Crystal  Case  Theory  Remark  Change in E_ads with respect to the pristine surface (positive = less strongly bound) [eV]
hydrogen adatom on hydrogen-precovered molybdenum (110) (11.4 × 10¹⁴ preadsorbed atoms/cm²)  slab cell with a surface area of 1.75 nm²  rev-vdW-DF2  this method missed its lab check on clean surfaces; the clean surface's cell may differ in width  -0.02